Simulation summary

low-density a-InGaZnO₄ model with ρ = 5.24 g·cm⁻³, H atom (of a hydroxyl; nearest O at 0.964 and 2.40 Å; its O has In at 2.11 Å (which has 4 O), In at 2.13 Å (5 O)) at an O vacancy holding two H (charge +2; as one H on metal and a hydroxyl; the missing O was bonded to 2 In and 2 Zn; nearest metals In at 2.0 Å, In at 2.2 Å, Zn at 2.2 Å, Zn at 2.3 Å and Ga at 3.4 Å)
functional: HSE06 on r2SCAN geometries
remark: such values missed their lab check, which had only other elements; a learned potential made the glass
²H quadrupole coupling constant C_Q: 0.312 MHz
quadrupole asymmetry parameter η: 0.03

gaseous Ir(acac)(C2H4)⁻, doublet, anion of: (acetylacetonato)(ethylene)iridium
functional: ωB97X-D3(BJ)
distance from central Ir to ligand O: 2.220 Å
distance from central Ir to ligand C: 2.031 Å
C2H4-Ir-O angle: 139 degrees
θ_O-Ir-O: 82 °

indiffusion of atomic oxygen at the aluminum/cobalt-terminated CoAl(110) surface, 1.5 O atoms/nm², from the lowest-energy site within 2.15 Å below the surface to the lowest-energy site at a depth of 2.15–4.3 Å
functional: BEEF-vdW + harmonic transition-state theory on rescaled rev-vdW-DF2 geometries and vibrations
remark: not checked against measurements
decadic logarithm of the 200 °C rate coefficient in s⁻¹: 4.9
decadic logarithm of the 300 °C rate coefficient in s⁻¹: 6.3
decadic logarithm of the 400 °C rate coefficient in s⁻¹: 7.3

TiN in Fm-3m, (375) surface, unreconstructed, vicinal to N-ended (111), lowest-energy edge termination in PBEsol at midway chemical potentials, whose least coordinated atom is N with 3 neighbours, with 1 fewer N atom per period than the crystal and its terraces would have
functional: LDA on rescaled PBEsol geometries
remark: not checked against measurements
specific surface energy (chemical potentials midway between the pure elements' limits): 3.31 J/m²

Ta-terminated rock-salt TaN(111) / CsCl-type NiAl(110) junction, bottom layer named first, 11:8 surface-cell coincidence, residual strain ≤ 1.8%, close-packed rows at 8° to those of the preceding crystal
functional: PBEsol + Landauer transport
remark: the same calculation in r2SCAN missed its lab check on sharp joins of pure metals; an idealized interface
AR: 1.54 fΩ m²
mean electron reflection coefficient for incidence from the bottom TaN layer: 74.2 %
mean R for electrons entering the interface from the upper NiAl: 58.3 %
ballistic Landauer conductance per unit area: 0.4315 ×10¹⁵ S/m²

Al₂O₃ (amorphous, 7.2 surface OH per nm²), C atom (bonded to 3 H and F) of intact adsorbed CH3F, coverage = 0.90/nm2
functional: HSE06 ΔSCF on r2SCAN+rVV10 geometries
remark: its lab check passed, but had no case like this; one small patch, and a learned potential made the glass; the surface is metastable, as it has a lower form; less sure, as electrons probably drifted into a level that the hole pulls down
C 1s XPS binding energy referred to the vacuum level of the surface before adsorption and calibrated to a single measured peak: 293.36 eV

clean Cr₂O₃(01-12) surface, reaction Cr* + BCl3(g) → [1 B in Cr's place]* + CrCl3(g) at a top Cr atom (originally bonded to 5 O), simulation cell with a 1.32 nm² cross-section parallel to the surface
functional: rev-vdW-DF2//r2SCAN+rVV10
remark: not checked against measurements
reaction energy of the conversion: 1.02 eV

wurtzite GaN containing 8.33 at.% boron relative to total cations, Ga₄₄B₄N₄₈ SQS (one configuration), (0001) film strained biaxially by +3%, homogeneous +P to -P or reverse switching through the layered hexagonal structure
functional: LDA
remark: not checked against measurements
energy barrier for polarization reversal: 392.5 meV per formula unit
end-point energy difference of the switching path (final minus initial) at fixed dopant arrangement: 0.0 meV per formula unit

gas-phase dissociative ionization e⁻ + SnCl3(dmae) → SnCl3 + dmae⁺ (rearranged) + 2 e⁻, dmae: 2-dimethylaminoethoxo
functional: ωB97M-V//ωB97X-D3(BJ)
remark: not checked against measurements
minimum energy thermochemically required for the reaction at 0 K: 8.57 eV

HfZrO4 in Pc, Mn on Hf's site, net spin 3 μB at charge 0 and 4 μB at charge -1
functional: HISS
mass-weighted displacement ΔQ between charge states 0 and -1: 2.90 amu^½ Å
largest atomic displacement between the 0 and -1 charge states: 0.35 Å

α-quartz SiO2(0001) with 9.7 geminal silanols per nm², ordered monolayer of the silanetriol C11H26O4Si (O-H* + R-Si(OH)3 → O-Si(OH)2R* + H2O, R = 11-hydroxyundecyl), 3.25 molecules per nm², 2 per cell
functional: BEEF-vdW on rev-vdW-DF2 geometries
remark: this kind of calculation missed its lab check; such changes were mostly too negative; the silanes aren't cross-linked; includes a rearrangement of the surface
work function shift relative to the uncoated surface, from the vacuum potential step in the absence of band bending: -0.45 eV

charge-compensated Ga-doped tetragonal ZrO₂ (P42/nmc) with Ga on 6.25% of cation sites and vacancies on 1.56% of O sites, -1% biaxial strain relative to the polar phase's (001) plane, lowest-energy orientation for this phase, one Zr₃₀Ga₂O₆₃ SQS cell
functional: r2SCAN+rVV10
remark: not checked against measurements
mean electronic dielectric constant: 5.02

InP, Fe(In) defect, charge state 0, 5 unpaired spins
functional: r2SCAN
distance of the iron atom from its nominal lattice position: 0.00 Å

Al interstitial in hydrogenated amorphous silicon carbonitride (a-SiCN:H, 39 at.% H), in the +1 charge state, mean over the most stable site of each cell
functional: r2SCAN
remark: this method missed its lab check; the glass is a bond-switching model
shortest Al–X distance (X = any atom): 1.63 Å

cubic Nb in Im-3m, suspended (111)-oriented film, 0.48 nm in thickness,, 5-atomic-layer film with current flowing along [1-21] at 300 K
functional: r2SCAN
remark: not checked against measurements
width-normalised ballistic conductance for a chemical potential shift of -0.2 eV: 3.97 G₀/nm
width-normalised ballistic conductance for a chemical potential shift of -0.1 eV: 3.66 G₀/nm
width-normalised ballistic conductance for a chemical potential shift of +0.1 eV: 3.98 G₀/nm
width-normalised ballistic conductance for a chemical potential shift of +0.2 eV: 4.45 G₀/nm

gas-phase dissociative electron attachment e⁻ + GeMe3(dmae) → GeMe3 + dmae⁻, dmae: 2-dimethylaminoethoxo
functional: ωB97M-V//ωB97X-D3(BJ)
remark: not checked against measurements
minimum energy thermochemically required for the reaction at 0 K: 2.28 eV

charge-compensated Ba-doped tetragonal ZrO₂ (P42/nmc) with Ba on 3.12% of cation sites and vacancies on 1.56% of O sites, +1% biaxial strain relative to the polar phase's (001) plane, lowest-energy orientation for this phase, one Zr₃₁BaO₆₃ SQS cell
functional: r2SCAN+rVV10
remark: the tetragonal cell is distorted, and is tetragonal only on average
average AIM (Bader) charge of Ba: 1.54 e
average AIM (Bader) charge of Zr: 2.69 e
average AIM (Bader) charge of O: -1.35 e

Si_Al in RuAl(100) (Al termination, depth 2.8 Å)
functional: rev-vdW-DF2
vertical position of Si above the clean surface's outermost atoms: -2.83 Å
shift of Si from its lattice site: 0.02 Å
Si–Ru NN distance: 2.53 Å
Si–Al NN distance: 2.85 Å
Bader charge of the silicon atom: 0.56 e
maximum host-atom displacement: 0.06 Å

conversion of the ring species cyclo[C(CHCH)CCHCHCHCH]* to cyclo[C(CCH)CCHCHCHCH]* with release of H* onto Ru(10-15)
functional: harmonic transition-state theory on RPBE//rev-vdW-DF2
log10 of the rate constant of the forward reaction in s⁻¹ at 200 °C: 11.4
log10 of the rate constant of the forward reaction in s⁻¹ at 300 °C: 11.7
log10 of the rate constant of the forward reaction in s⁻¹ at 400 °C: 12.0
300 °C reverse rate constant per site at unit coverages, log10(k/s⁻¹): 7.1

tetragonal TaAl₃ in I4/mmm, (110) surface plane, outer planes as cut: AlTa/Al2/AlTa/Al2 at depths of 0.0/1.4/2.7/4.1 Å, axes: 3.8 × 3.8 × 8.6 Å
functional: RPBE//rev-vdW-DF2
remark: not checked against measurements
specific surface energy (at mid-range chemical potentials): 2.45 J/m²

cubic ZrC in Fm-3m, (111) cleavage, interlayer spacing 1.36 Å at the cut, Zr termination on one face and C on the other
functional: PBEsol on rescaled r2SCAN geometries
remark: not checked against measurements; may be of another magnetic state
ideal work of separation W_sep to create two unrelaxed surfaces: 11.01 J/m²
critical stress σ_c for rigid cleavage, estimated at the r²SCAN peak-stress opening: 66.2 GPa

Si₂H₆* dissociation to 2 SiH₃* on the Mo(110) surface covered with 2.7 N(CH₃)₂ per nm², 1.12 nm² of surface per periodic cell
functional: harmonic transition-state theory on optB88-vdW//rev-vdW-DF2
remark: the same calculation in rev-vdW-DF2 missed its lab check on clean surfaces' barriers; only an estimate, as no saddle converged; may be too fast, as any rise to the separated fragments isn't counted; a reactant or product has no intact minimum
300 °C reverse rate constant per site at unit coverages, log10(k/s⁻¹): -21.1

bare W(100) slab, one impact of a neutral 15 eV He atom, incident along the normal, on a line that passes 0.35 Å from W 1.5 Å below the top and 1.87 Å from W 3.1 Å below the top, slab at 0 K
functional: r2SCAN molecular dynamics
remark: not checked against measurements; one trajectory, not a mean
final count N_broken of broken slab bonds: 0.00

cubic Y2O3 in Ia-3, Al on Y's site next to a vacancy of Y, charge -3, C1 symmetry
functional: PBEsol at r2SCAN's lattice
mean Al–O distance (defect Al to 2 O neighbours): 1.808 Å